First-principles data

crystal & space group & case & functional & remark & specific surface energy [J/m2] \\
\hline
BaMn2As2 & I4/mmm & (101) surface, 3.7 Å film & AM05 & not the ground state; doubtful: it includes the strain energy of another functional's geometry & 1.08 \\